- alpha-GeTe [R3m], (11-20) surface, 12.7 Å film: GGA-PBE mean NN distance 2.807 Å, film thickness (nucleus to nucleus) 10.80 Å, minimum distance between any two atoms 2.786 Å
- Sn2S3Se [C2/m]: r²SCAN+D3(BJ) (remark: doubtful) electron effective mass 0.47 m₀
- Pb2SSe [C2/m], (010) surface, 8.4 Å film: DFT-LDA mean NN distance 2.749 Å, film thickness (nucleus to nucleus) 6.219 Å, minimum distance between any two atoms 2.703 Å
- GaIn₃PSb₃ [Pmm2, #25]: GGA-PBE lattice parameter along the a axis 4.488 Å, unit cell dimension b 4.519 Å, c-axis lattice parameter 12.71 Å